formula & system & method & remark & result \\
\hline
4H-silicon carbide & pair made of a Be atom occupying a Si lattice site and a P atom occupying a C lattice site, lowest-energy configuration for each charge state & hybrid DFT (HSE06) & not checked against measurements & ΔV$_{rel}$ (q = -1, E$_F$ = E$_V$) 9.2 Å3; ΔV$_{rel}$ (q = -1, E$_F$ = E$_C$) 8.8 Å3; linear strain dependence of the formation energy under in-plane biaxial tension on (001), defect charge -1, Fermi level pinned at the valence band edge -203 meV/%; lowest slope of formation energy vs. tensile strain among defect orientations, uniaxial stress along [100], charge -1, Fermi level at the valence band maximum -86 meV/%; max ∂E$_{form}$/∂ε for [100] uniaxial stress, tension positive, maximum taken over orientations, charge state q = -1, ε$_F$ = VBM -78 meV/% \\
a-Al$_2$O$_3$ between two TaN(001) contacts (4.8 extra O/nm²) & O atom (bonded to 1 Ta at 1.86 Å and 1 Al at 1.91 Å with an angle of 109°; bonded to the added Ta; 4.1 Å into the amorphous Al2O3 from the electrode's outer plane) at Ta on Al's site (2.4 Å into the amorphous Al2O3 from the electrode's outer plane) in a stack & r²SCAN ΔSCF & atoms' shifts narrowly missed their lab check; one small model of the interface; the stack has a lower, rebuilt form; the oxide's binding energies are probably too high & O 1s core-electron binding energy (CEBE) from the Fermi level, with one-line calibration to experiment 531.00 eV \\
baddeleyite-type hafnium oxide & pair made of a Ti atom occupying a Hf lattice site and a native O interstitial, charge -1, spin 1/2, about C1 symmetry, nucleus: Hf with 7 O at 2.05 to 2.25 Å, 3.16 Å from the atom with the most spin & DD-PBE0 on HSE06 geometries & this charge is never the stable one & atomic spin population (Voronoi partitioning) -0.006 electrons \\
amorphous In$_2$O$_3$ & O atom (bonded to 4 In; 3.45 Å from the defect) at an O vacancy (charge 0; the missing O was bonded to 4 In; nearest metals In at 1.7 Å, In at 2.0 Å, In at 2.3 Å, In at 2.7 Å and In at 3.4 Å) & LAK on r²SCAN geometries & such values missed their lab check; a learned potential made the glass; the sign means little, as η is near 1 & ¹⁷O C_Q 1.22 MHz \\